We ran DFT-PBEsol on randomly placed Ar atoms on Sc sites in Al3Sc (Pm-3m) (2.9 per 100 lattice sites, or 12% of the Sc sites) and found that its typical spacing from one argon atom to the closest other argon atom is 5.14 angstrom, its typical distance d(Ar–Sc) to the closest Sc atom is 4.09 angstrom, its typical distance d(Ar–Al) to the closest Al atom is 2.88 angstrom, its typical spacing from one scandium atom to the closest other scandium atom is 4.05 angstrom, its typical distance d(Sc–Al) to the closest Al atom is 2.87 angstrom and its typical spacing from one aluminum atom to the closest other aluminum atom is 2.88 angstrom.